{"formula": "near-interface oxygen vacancy in the a-HfO₂/a-SiO₂ stack with 2 Al substituted for 2 Hf next to the vacancy", "case": "1.2 Å into the amorphous HfO2 from interface 1", "xc": "HISS", "remark": "one site in one model; a nearby site is lower; a lower state of another sort isn't counted; a lower structure may be missing; includes a wider rearrangement of the stack; a hybrid's energy for a metal is a doubtful reference; not checked against measurements", "passivation reaction energy (negative if exothermic) exchanging atoms with fcc Al and hcp Hf (Fermi level at mid-gap of amorphous HfO2) [eV]": 2.48}